monoclinic TiZrZn<sub>2</sub>Te<sub>6</sub> [Pm] | r2SCAN+rVV10 | V/N: 29 Å³ per atom
Ca5As3 [P63/mcm] | r2SCAN+rVV10 | V/N: 26 Å³ per atom